DFT results

compound & space group & system & theory & calculated band gap [eV] & expt. \\
\hline
TiSnS$_{4}$ (titanium tin sulfide) & No. 156 & +2% isotropic strain within the (0001) plane & HSE06 hybrid DFT & 1.0 & - \\
LaRu$_{2}$BiO$_{6}$ (lanthanum ruthenium bismuth oxide) & No. 155 & - & r2SCAN meta-GGA & 0.0 & - \\
alpha-AlF3 & R-3c & +1% biaxial strain in the (0001) plane & DFT (PBE) & 7.4 & unstrained AlF3 (R-3c): band gap = 11.0 eV (approximate value) \\
Cu$_{2}$Se (copper(I) selenide) & No. 166 & same cell size and shape as Cu$_{2}$S & HSE06 hybrid DFT & 1.5 & unstrained Cu2Se (phase not stated): band gap = 1.23 eV \\
GeSnO3 & Amm2 & on the lattice of GeTiO3 & DFT (PBE) & 1.7 & - \\
TaAs & I41md & - & SCAN & 0.0 & - \\
Mg2OsH6 & Fm-3m & +2% biaxial strain in the (111) plane & DFT (PBEsol) & 3.2 & - \\
SiTe2 & Ibam & - & rev-vdW-DF2 & 0.0 & - \\
InGa2P3 & I-4m2 & on the lattice of InGa2As3 & DFT (PBEsol) & 0.4 & - \\
HfZrO$_{4}$ (HZO) & No. 11 & - & WC & 4.1 & - \\
zinc-blende cadmium selenide & - & - & HSE06@PBE & 1.4 & band gap = 1.7 eV (sphalerite, 300 K, direct) \\
Pb$_{2}$ZrTiO$_{6}$ (PZT 50/50) & No. 99 & - & HSE06 hybrid DFT & 3.0 & - \\